Relaxed structures from a DFT study of these cases:
- a layer of atomic H on the Si-terminated hexagonal MoSi2(10-11) surface; 9.8 H atoms/nm²
- subsurface interstitial H under the Si-terminated hexagonal MoSi2(10-11) surface
- inward diffusion of H at the Si-terminated hexagonal MoSi2(10-11) surface
- outward diffusion of H at the Si-terminated hexagonal MoSi2(10-11) surface
- the transition state for diffusion of H into the Si-terminated hexagonal MoSi2(10-11) surface

They can include metastable forms, forms that only their symmetry keeps from distorting, and reference structures, such as a clean host or a free molecule. Many lattices were held, and may come from another functional. Learned potentials proposed many of the starting structures, and made any amorphous part.

A slab (7 H, 18 Mo and 40 Si atoms), relaxed in rev-vdW-DF2 with the first 18 atoms held:
65
Lattice="8.0505 0 0 -2.6412 8.8361 0 0 0 23.8" pbc="T T F"
Si 4.406 2.539 5.5
Si 6.859 3.272 5.518
Si 3.085 6.957 5.5
Si 5.538 7.69 5.518
Si 1.932 0.578 6.096
Si 0.611 4.996 6.096
Mo 4.406 0.114 6.648
Si 6.879 0.835 6.639
Mo 3.085 4.532 6.648
Si 5.559 5.253 6.639
Mo 0.622 2.592 7.217
Mo -0.699 7.01 7.217
Si 3.085 2.107 7.795
Mo 5.548 2.862 7.786
Si 1.764 6.525 7.795
Mo 4.228 7.28 7.786
Si 0.632 0.189 8.338
Si -0.689 4.607 8.338
Si 5.503 0.467 8.893
Si 1.747 4.176 8.871
Si 4.185 4.896 8.891
Si 0.428 8.594 8.865
Si 7.303 2.178 9.501
Si 5.991 6.608 9.505
Si 4.213 2.438 10.033
Si 2.89 6.869 10.037
Mo 1.724 1.728 10.07
Mo 0.397 6.131 10.07
Mo 5.976 4.208 10.645
Mo 4.679 8.627 10.647
Mo 4.192 0.023 11.157
Si 0.386 3.707 11.195
Mo 2.868 4.483 11.184
Si -0.906 8.14 11.214
Si 5.96 1.787 11.768
Si 4.668 6.214 11.757
Si 0.351 1.36 12.345
Si 2.82 2.09 12.334
Si -0.957 5.756 12.326
Si 1.535 6.522 12.354
Si 4.616 3.818 12.971
Si 3.344 8.261 13
Si 1.53 4.063 13.414
Mo -0.971 3.316 13.509
Mo -2.193 7.786 13.485
Si 0.27 8.447 13.521
Mo 4.615 1.392 13.947
Mo 3.326 5.821 14.083
Mo 1.47 1.744 14.502
Mo 0.155 6.026 14.511
Si 7.043 0.906 14.842
Si 5.771 5.186 14.827
H -1.562 8.764 14.927
Si 3.264 3.32 15.168
Si 1.855 7.766 15.309
Si 0.311 3.567 15.741
H 3.115 5.004 15.703
Si 4.447 7.43 15.71
Si 5.568 2.941 15.77
H 0.828 5.146 15.975
Si -1.279 7.292 16.035
H 1.868 8.145 16.769
H -0.938 8.42 16.999
H 5.893 2.522 17.172
H -0.147 3.523 17.168

A slab (7 H, 18 Mo and 40 Si atoms), relaxed in rev-vdW-DF2 with the first 18 atoms held:
65
Lattice="8.0505 0 0 -2.6412 8.8361 0 0 0 23.8" pbc="T T F"
Si 4.406 2.539 5.5
Si 6.859 3.272 5.518
Si 3.085 6.957 5.5
Si 5.538 7.69 5.518
Si 1.932 0.578 6.096
Si 0.611 4.996 6.096
Mo 4.406 0.114 6.648
Si 6.879 0.835 6.639
Mo 3.085 4.532 6.648
Si 5.559 5.253 6.639
Mo 0.622 2.592 7.217
Mo -0.699 7.01 7.217
Si 3.085 2.107 7.795
Mo 5.548 2.862 7.786
Si 1.764 6.525 7.795
Mo 4.228 7.28 7.786
Si 0.632 0.189 8.338
Si -0.689 4.607 8.338
Si 0.436 8.591 8.846
Si 5.506 0.471 8.889
Si 1.748 4.176 8.879
Si 4.178 4.89 8.895
Si 7.311 2.181 9.499
Si 5.986 6.585 9.468
Si 4.231 2.451 10.029
Si 2.891 6.875 10.039
Mo 1.741 1.751 10.091
Mo 0.402 6.122 10.077
Mo 5.985 4.21 10.649
Mo 4.688 8.645 10.617
Mo 4.201 0.003 11.138
Si 0.39 3.714 11.218
Mo 2.87 4.505 11.213
Si -0.951 7.996 11.207
H 2.52 0.749 11.441
Si 4.683 6.224 11.733
Si 5.956 1.803 11.765
Si 0.33 1.349 12.382
Si 2.814 2.252 12.45
Si -0.953 5.734 12.373
Si 1.531 6.528 12.385
Si 4.659 3.873 13.007
Si 3.327 8.269 12.991
Mo -2.256 7.769 13.383
Mo -0.955 3.326 13.54
Si 1.514 4.113 13.482
Si 0.212 8.479 13.591
Mo 4.629 1.402 13.914
Mo 3.358 5.849 14.15
Mo 1.48 1.716 14.571
Mo 0.155 6.084 14.557
Si 7.059 0.914 14.794
Si 5.81 5.248 14.85
Si 3.293 3.342 15.185
Si 1.931 7.843 15.301
Si 4.532 7.553 15.74
Si 5.567 2.927 15.774
Si 0.303 3.575 15.79
H 3.118 5.072 15.76
Si -1.207 7.775 15.767
H 0.78 5.162 16.039
H 1.711 0.499 16.163
H 1.921 8.208 16.764
H 5.901 2.432 17.15
H -0.21 3.533 17.198

A slab (7 H, 18 Mo and 40 Si atoms), relaxed in rev-vdW-DF2 with the first 18 atoms held:
65
Lattice="8.0505 0 0 -2.6412 8.8361 0 0 0 23.8" pbc="T T F"
Si 4.406 2.539 5.5
Si 6.859 3.272 5.518
Si 3.085 6.957 5.5
Si 5.538 7.69 5.518
Si 1.932 0.578 6.096
Si 0.611 4.996 6.096
Mo 4.406 0.114 6.648
Si 6.879 0.835 6.639
Mo 3.085 4.532 6.648
Si 5.559 5.253 6.639
Mo 0.622 2.592 7.217
Mo -0.699 7.01 7.217
Si 3.085 2.107 7.795
Mo 5.548 2.862 7.786
Si 1.764 6.525 7.795
Mo 4.228 7.28 7.786
Si 0.632 0.189 8.338
Si -0.689 4.607 8.338
Si 5.498 0.476 8.89
Si 1.748 4.175 8.877
Si 4.187 4.889 8.893
Si 0.433 8.592 8.86
Si 7.307 2.179 9.496
Si 5.998 6.611 9.491
Si 4.21 2.443 10.047
Si 2.889 6.866 10.034
Mo 1.725 1.728 10.079
Mo 0.415 6.131 10.074
Mo 6.01 4.216 10.638
Mo 4.666 8.632 10.614
Mo 4.188 0.017 11.154
Si 0.409 3.694 11.211
Mo 2.878 4.479 11.217
Si -0.912 8.164 11.191
Si 4.66 6.225 11.726
Si 5.95 1.767 11.756
Si -0.893 5.879 12.291
Si 0.333 1.326 12.366
Si 2.789 2.051 12.351
Si 1.561 6.513 12.378
H 6.025 4.401 12.49
Si 3.315 8.249 13.002
Si 4.464 3.77 13.131
Mo -2.269 7.751 13.376
Mo 7.061 3.282 13.541
Si 1.528 4.049 13.468
Si 0.198 8.457 13.551
Mo 4.609 1.374 13.937
Mo 3.339 5.824 14.146
Mo 0.138 6.043 14.527
Mo 1.449 1.683 14.568
Si 7.034 0.883 14.802
Si 5.798 5.226 14.893
Si 3.236 3.275 15.305
Si 1.901 7.805 15.299
Si 4.524 7.513 15.741
Si -1.214 7.739 15.748
Si 5.527 2.905 15.816
Si 0.279 3.565 15.766
H 3.098 4.987 15.76
H 0.781 5.143 16.01
H 1.702 0.462 16.149
H 1.891 8.148 16.767
H 5.913 2.39 17.171
H -0.223 3.524 17.177

A slab (7 H, 18 Mo and 40 Si atoms), relaxed in rev-vdW-DF2 with the first 18 atoms held:
65
Lattice="8.0505 0 0 -2.6412 8.8361 0 0 0 23.8" pbc="T T F"
Si 4.406 2.539 5.5
Si 6.859 3.272 5.518
Si 3.085 6.957 5.5
Si 5.538 7.69 5.518
Si 1.932 0.578 6.096
Si 0.611 4.996 6.096
Mo 4.406 0.114 6.648
Si 6.879 0.835 6.639
Mo 3.085 4.532 6.648
Si 5.559 5.253 6.639
Mo 0.622 2.592 7.217
Mo -0.699 7.01 7.217
Si 3.085 2.107 7.795
Mo 5.548 2.862 7.786
Si 1.764 6.525 7.795
Mo 4.228 7.28 7.786
Si 0.632 0.189 8.338
Si -0.689 4.607 8.338
Si 5.501 0.471 8.885
Si 1.75 4.177 8.88
Si 4.185 4.897 8.896
Si 0.428 8.59 8.86
Si 7.327 2.18 9.471
Si 5.998 6.607 9.5
Si 4.208 2.448 10.013
Si 2.887 6.869 10.038
Mo 1.738 1.73 10.096
Mo 0.399 6.122 10.076
Mo 4.676 8.639 10.613
Mo 5.98 4.2 10.651
Mo 1.564 8.834 11.133
Si 0.386 3.712 11.216
Mo 2.861 4.496 11.217
Si -0.902 8.135 11.213
Si 6.078 1.811 11.712
Si 4.677 6.221 11.728
H 4.344 1.578 12.162
Si -0.963 5.763 12.345
Si 0.355 1.305 12.388
Si 2.675 2.196 12.413
Si 1.52 6.523 12.376
Si 4.626 3.874 13.015
Si 3.317 8.247 13
Mo -2.271 7.763 13.384
Mo -0.972 3.315 13.534
Si 1.505 4.11 13.493
Si 0.191 8.467 13.556
Mo 4.606 1.399 13.908
Mo 3.342 5.844 14.15
Mo 0.136 6.077 14.548
Mo 1.463 1.713 14.588
Si 7.047 0.907 14.799
Si 5.797 5.246 14.833
Si 3.28 3.342 15.204
Si 1.903 7.836 15.29
Si 4.518 7.548 15.745
Si 5.549 2.919 15.773
Si 0.277 3.58 15.789
H 3.103 5.069 15.765
Si -1.22 7.771 15.76
H 0.757 5.169 16.038
H 1.71 0.489 16.167
H 1.904 8.218 16.749
H 5.89 2.395 17.137
H -0.241 3.544 17.195

A slab (7 H, 18 Mo and 40 Si atoms), relaxed in rev-vdW-DF2 with the first 18 atoms held:
65
Lattice="8.0505 0 0 -2.6412 8.8361 0 0 0 23.8" pbc="T T F"
Si 4.406 2.539 5.5
Si 6.859 3.272 5.518
Si 3.085 6.957 5.5
Si 5.538 7.69 5.518
Si 1.932 0.578 6.096
Si 0.611 4.996 6.096
Mo 4.406 0.114 6.648
Si 6.879 0.835 6.639
Mo 3.085 4.532 6.648
Si 5.559 5.253 6.639
Mo 0.622 2.592 7.217
Mo -0.699 7.01 7.217
Si 3.085 2.107 7.795
Mo 5.548 2.862 7.786
Si 1.764 6.525 7.795
Mo 4.228 7.28 7.786
Si 0.632 0.189 8.338
Si -0.689 4.607 8.338
Si 5.499 0.478 8.89
Si 1.747 4.175 8.877
Si 4.183 4.893 8.893
Si 0.43 8.591 8.87
Si 7.311 2.179 9.493
Si 5.996 6.602 9.494
Si 4.205 2.442 10.04
Si 2.887 6.869 10.039
Mo 1.728 1.728 10.082
Mo 0.407 6.13 10.072
Mo 5.981 4.202 10.64
Mo 4.668 8.635 10.608
Mo 4.194 0.033 11.17
Si 0.387 3.702 11.209
Mo 2.862 4.481 11.203
Si -0.909 8.132 11.199
Si 5.989 1.79 11.733
Si 4.676 6.208 11.717
Si -0.961 5.751 12.327
Si 0.362 1.338 12.355
Si 2.817 2.088 12.369
Si 1.514 6.513 12.368
Si 4.606 3.819 12.994
Si 3.308 8.244 12.981
Mo -2.278 7.754 13.367
Mo -0.983 3.3 13.522
Si 1.524 4.056 13.454
Si 0.182 8.446 13.522
Mo 4.601 1.343 13.987
Mo 3.338 5.83 14.11
Mo 0.131 6.061 14.524
Mo 1.472 1.698 14.565
Si 7.087 0.874 14.748
Si 5.787 5.264 14.78
Si 3.245 3.383 15.224
Si 1.908 7.761 15.297
H 4.419 0.994 15.677
H 3.078 5.124 15.739
Si 4.517 7.529 15.716
Si -1.221 7.755 15.739
Si 5.514 2.93 15.758
Si 0.27 3.558 15.766
H 0.75 5.143 16.012
H 1.697 0.478 16.144
H 1.932 7.983 16.788
H 5.891 2.372 17.097
H -0.239 3.518 17.175

A slab (7 H, 18 Mo and 40 Si atoms), relaxed in rev-vdW-DF2 with the first 18 atoms held:
65
Lattice="8.0505 0 0 -2.6412 8.8361 0 0 0 23.8" pbc="T T F"
Si 4.406 2.539 5.5
Si 6.859 3.272 5.518
Si 3.085 6.957 5.5
Si 5.538 7.69 5.518
Si 1.932 0.578 6.096
Si 0.611 4.996 6.096
Mo 4.406 0.114 6.648
Si 6.879 0.835 6.639
Mo 3.085 4.532 6.648
Si 5.559 5.253 6.639
Mo 0.622 2.592 7.217
Mo -0.699 7.01 7.217
Si 3.085 2.107 7.795
Mo 5.548 2.862 7.786
Si 1.764 6.525 7.795
Mo 4.228 7.28 7.786
Si 0.632 0.189 8.338
Si -0.689 4.607 8.338
Si 5.498 0.475 8.889
Si 1.747 4.175 8.879
Si 4.185 4.892 8.894
Si 0.43 8.593 8.859
Si 7.307 2.18 9.498
Si 5.994 6.604 9.499
Si 4.213 2.443 10.037
Si 2.884 6.867 10.036
Mo 1.729 1.73 10.075
Mo 0.401 6.126 10.078
Mo 4.67 8.635 10.612
Mo 5.983 4.206 10.65
Mo 4.188 0.015 11.148
Si 0.389 3.708 11.207
Mo 2.869 4.488 11.204
Si -0.902 8.13 11.194
Si 4.674 6.213 11.72
Si 5.954 1.791 11.752
Si 0.364 1.346 12.335
Si 2.822 2.103 12.346
Si -0.966 5.755 12.357
Si 1.521 6.508 12.378
Si 4.637 3.839 13.018
Si 3.301 8.25 12.968
Si 1.538 4.062 13.441
Mo -2.27 7.788 13.371
Mo -0.947 3.296 13.512
Si 0.204 8.472 13.524
Mo 4.618 1.382 13.918
Mo 3.346 5.831 14.145
H 5.054 6.503 14.466
Mo 1.472 1.694 14.552
Mo 0.146 6.059 14.554
Si 7.06 0.907 14.725
Si 5.915 4.969 15.034
Si 3.265 3.308 15.183
Si 1.895 7.842 15.284
Si -1.198 7.786 15.726
Si 5.503 2.754 15.849
Si 0.32 3.563 15.767
H 3.142 4.994 15.758
Si 4.501 7.662 15.859
H 0.833 5.142 16.014
H 1.738 0.498 16.141
H 1.907 8.199 16.753
H 5.884 2.307 17.228
H -0.237 3.514 17.159

A slab (7 H, 18 Mo and 40 Si atoms), relaxed in rev-vdW-DF2 with the first 18 atoms held:
65
Lattice="8.0505 0 0 -2.6412 8.8361 0 0 0 23.8" pbc="T T F"
Si 4.406 2.539 5.5
Si 6.859 3.272 5.518
Si 3.085 6.957 5.5
Si 5.538 7.69 5.518
Si 1.932 0.578 6.096
Si 0.611 4.996 6.096
Mo 4.406 0.114 6.648
Si 6.879 0.835 6.639
Mo 3.085 4.532 6.648
Si 5.559 5.253 6.639
Mo 0.622 2.592 7.217
Mo -0.699 7.01 7.217
Si 3.085 2.107 7.795
Mo 5.548 2.862 7.786
Si 1.764 6.525 7.795
Mo 4.228 7.28 7.786
Si 0.632 0.189 8.338
Si -0.689 4.607 8.338
Si 5.5 0.473 8.89
Si 1.747 4.178 8.876
Si 4.184 4.895 8.893
Si 0.43 8.591 8.864
Si 7.309 2.18 9.497
Si 5.993 6.605 9.499
Si 4.213 2.437 10.033
Si 2.888 6.87 10.039
Mo 1.73 1.729 10.076
Mo 0.401 6.129 10.073
Mo 5.98 4.206 10.643
Mo 4.674 8.635 10.62
Mo 4.191 0.012 11.157
Si 0.391 3.707 11.205
Mo 2.863 4.501 11.204
Si -0.909 8.126 11.206
Si 5.959 1.795 11.749
Si 4.683 6.217 11.73
Si 0.36 1.338 12.344
Si 2.81 2.103 12.339
Si -0.948 5.762 12.339
Si 1.539 6.508 12.378
Si 4.619 3.834 12.981
Si 3.317 8.257 12.995
Si 1.546 4.077 13.447
Mo -2.284 7.745 13.409
Mo -0.95 3.318 13.512
Si 0.196 8.476 13.506
Mo 4.62 1.402 13.907
Mo 3.39 5.845 14.216
Mo 1.473 1.687 14.549
Mo 0.175 6.071 14.542
Si 7.037 0.977 14.721
Si 5.856 5.202 14.76
Si 3.291 3.262 15.162
Si 1.879 7.889 15.262
H 3.06 4.902 15.738
Si 5.58 2.921 15.765
Si 0.321 3.566 15.759
Si 4.594 7.749 15.814
Si -1.145 7.775 15.75
H 3.915 6.177 15.944
H 0.809 5.147 16.018
H 1.789 0.504 16.124
H 1.992 8.197 16.738
H 5.906 2.449 17.15
H -0.204 3.521 17.162

A slab (7 H, 18 Mo and 40 Si atoms), relaxed in rev-vdW-DF2 with the first 18 atoms held:
65
Lattice="8.0505 0 0 -2.6412 8.8361 0 0 0 23.8" pbc="T T F"
Si 4.406 2.539 5.5
Si 6.859 3.272 5.518
Si 3.085 6.957 5.5
Si 5.538 7.69 5.518
Si 1.932 0.578 6.096
Si 0.611 4.996 6.096
Mo 4.406 0.114 6.648
Si 6.879 0.835 6.639
Mo 3.085 4.532 6.648
Si 5.559 5.253 6.639
Mo 0.622 2.592 7.217
Mo -0.699 7.01 7.217
Si 3.085 2.107 7.795
Mo 5.548 2.862 7.786
Si 1.764 6.525 7.795
Mo 4.228 7.28 7.786
Si 0.632 0.189 8.338
Si -0.689 4.607 8.338
Si 5.506 0.479 8.873
Si 1.747 4.176 8.88
Si 4.182 4.881 8.896
Si 0.433 8.588 8.858
Si 7.312 2.182 9.504
Si 5.983 6.585 9.481
Si 4.223 2.44 10.042
Si 2.899 6.858 10.039
Mo 1.735 1.71 10.097
Mo 0.406 6.138 10.074
Mo 4.643 8.643 10.613
Mo 5.997 4.214 10.656
Mo 4.224 0.02 11.128
Si -0.99 8.127 11.136
Si 0.397 3.7 11.227
Mo 2.869 4.488 11.21
Si 4.688 6.216 11.747
Si 5.971 1.8 11.77
H 0.372 8.255 12.207
Si 0.375 1.326 12.382
Si 2.823 2.098 12.376
Si -0.936 5.788 12.352
Si 1.563 6.484 12.382
Si 4.632 3.824 13
Si 3.322 8.259 12.99
Mo -2.261 7.77 13.403
Mo -0.953 3.322 13.545
Si 1.538 4.064 13.473
Mo 4.632 1.386 13.943
Si 0.164 8.512 13.916
Mo 3.356 5.831 14.146
Mo 1.472 1.722 14.608
Mo 0.16 6.083 14.567
Si 7.057 0.917 14.788
Si 5.808 5.227 14.809
Si 3.296 3.336 15.198
Si 1.986 7.801 15.356
Si 4.511 7.543 15.716
Si 5.565 2.925 15.789
Si 0.296 3.598 15.8
H 3.129 5.064 15.761
Si -1.253 7.684 15.878
H 0.817 5.172 16.034
H 1.611 0.443 16.226
H 1.926 8.128 16.826
H 5.917 2.435 17.162
H -0.224 3.585 17.205

A slab (7 H, 18 Mo and 40 Si atoms), relaxed in rev-vdW-DF2 with the first 18 atoms held:
65
Lattice="8.0505 0 0 -2.6412 8.8361 0 0 0 23.8" pbc="T T F"
Si 4.406 2.539 5.5
Si 6.859 3.272 5.518
Si 3.085 6.957 5.5
Si 5.538 7.69 5.518
Si 1.932 0.578 6.096
Si 0.611 4.996 6.096
Mo 4.406 0.114 6.648
Si 6.879 0.835 6.639
Mo 3.085 4.532 6.648
Si 5.559 5.253 6.639
Mo 0.622 2.592 7.217
Mo -0.699 7.01 7.217
Si 3.085 2.107 7.795
Mo 5.548 2.862 7.786
Si 1.764 6.525 7.795
Mo 4.228 7.28 7.786
Si 0.632 0.189 8.338
Si -0.689 4.607 8.338
Si 5.499 0.483 8.887
Si 1.749 4.171 8.881
Si 4.204 4.875 8.887
Si 0.431 8.594 8.87
Si 7.312 2.184 9.503
Si 6.005 6.606 9.5
Si 4.216 2.442 10.046
Si 2.898 6.809 9.974
Mo 1.732 1.731 10.088
Mo 0.412 6.133 10.081
Mo 4.686 8.638 10.604
Mo 5.991 4.209 10.654
Mo 4.198 0.026 11.168
Si 0.398 3.707 11.219
Mo 2.873 4.504 11.211
Si -0.9 8.138 11.218
H 3.169 8.003 11.479
Si 4.706 6.205 11.747
Si 5.97 1.817 11.786
Si 0.354 1.341 12.381
Si 2.821 2.103 12.361
Si -0.95 5.76 12.354
Si 1.508 6.502 12.398
Si 4.63 3.839 13.006
Si 3.32 8.268 13.27
Mo -2.263 7.771 13.393
Mo -0.947 3.328 13.547
Si 1.541 4.069 13.462
Si 0.208 8.48 13.553
Mo 4.629 1.405 13.947
Mo 3.352 5.842 14.163
Mo 1.49 1.703 14.579
Mo 0.152 6.075 14.557
Si 5.811 5.247 14.827
Si 7.096 0.97 14.891
Si 3.29 3.333 15.184
Si 1.862 7.8 15.343
Si 5.578 2.953 15.789
Si 0.325 3.589 15.784
H 3.129 5.039 15.769
Si 4.534 7.556 15.778
Si -1.204 7.773 15.755
H 0.788 5.179 16.044
H 1.741 0.488 16.163
H 1.942 8.219 16.787
H 5.909 2.489 17.177
H -0.18 3.529 17.193
